Q: What does PBEsol+U give for LaRh2Si2 in Fmmm?
A: The theoretical VBM–CBM gap is 0.00 eV.

Q: What does HISS give for the Ba2CN2I2 (010) surface in C2/m, monoclinic (4.7 Å thin film)?
A: The theoretical VBM–CBM gap is 4.60 eV.

Q: What does HSE06 give for the ZrRuNiIn (110) surface in F-43m, cubic (9.0 Å thin film)?
A: The theoretical VBM–CBM gap is 0.00 eV.

Task: estimate the HSE06 result for the CsAuSe2S (001) surface in C2/c, monoclinic (14.1 Å thin film).
Answer: theoretical VBM–CBM gap 2.53 eV

Task: estimate the HSEsol result for ordered Hf0.75Ti0.25Se2 in P2/m, monoclinic.
Answer: theoretical VBM–CBM gap 0.66 eV

Task: estimate the r²SCAN+SOC result for the SmNi2Si2 (100) surface in I4/mmm, tetragonal (4.0 Å thin film).
Answer: theoretical VBM–CBM gap 0.00 eV

Q: What does TM give for Ru2ZnO6 in P42/mnm?
A: The theoretical VBM–CBM gap is 0.00 eV.

Q: What does LDA give for the (110) surface of antifluorite Rb2O in Fm-3m (14.2 Å film)?
A: The theoretical VBM–CBM gap is 1.31 eV.

Q: What does r²SCAN+rVV10 give for the Ca4PbTe5 (110) surface in I4/mmm, tetragonal (9.5 Å thin film)?
A: The theoretical VBM–CBM gap is 1.47 eV.

Task: estimate the rev-vdW-DF2 result for the (001) surface of Ba2Ag2S2Se in C2/m (5.9 Å film).
Answer: theoretical VBM–CBM gap 1.44 eV

Task: estimate the r²SCAN result for the AgP3O8 (110) surface in C2/m, monoclinic (12.3 Å thin film).
Answer: theoretical VBM–CBM gap 2.85 eV

Q: What does r²SCAN+rVV10 give for MnPt3Cu in Cmcm, orthorhombic (remark: not the ground state)?
A: The theoretical VBM–CBM gap is 0.00 eV.

Task: estimate the HSE06 result for the Ti3WNi2 (110) surface in P4/mmm, tetragonal (8.7 Å thin film).
Answer: theoretical VBM–CBM gap 0.00 eV

Q: What does HSE12 give for TiMoAl4 in Imma, orthorhombic?
A: The theoretical VBM–CBM gap is 0.00 eV.

Task: estimate the r²SCAN result for a (110) film of NbRuRhAl (about 8 Å thick, with Ga for the outermost Al).
Answer: theoretical VBM–CBM gap 0.00 eV

Q: What does HSE06 give for the (001) surface of Y5Ir2 in C2/c (10.6 Å film)?
A: The theoretical VBM–CBM gap is 0.00 eV.